Simulation summary

[hybrid DFT (HSE06)] monoclinic Cu2CdSiSeS3 (Cm, #8), P replacing Si (P_Si) (remark: further charges may be stable): (+/-) charge transition level above the VBM = 1.70 eV, (+/-) charge transition level below the CBM = 0.39 eV
[hybrid DFT (HSE06)] orthorhombic-I ZrO2 (Pbca), Al on Zr's site: (2+/+) charge transition level above the VBM = 0.96 eV, (2+/+) charge transition level below the CBM = 4.42 eV, (+/-) charge transition level above the VBM = 1.56 eV, (+/-) charge transition level below the CBM = 3.82 eV
[r²SCAN+rVV10 with HSE06 band edges] orthorhombic BaY2Te4 (Pnma, #62), Te self-interstitial (Te_i) (remark: further charges may be stable): (0/2-) charge transition level above the VBM = 1.27 eV, (0/2-) charge transition level below the CBM = 0.14 eV
[r²SCAN+rVV10 with HSE06 band edges] trigonal SrCa2P2 (P-3m1, #164), vacancy on the Sr sublattice (V_Sr) (remark: further charges may be stable): (-/2-) charge transition level above the VBM = 0.59 eV, (-/2-) charge transition level below the CBM = 1.73 eV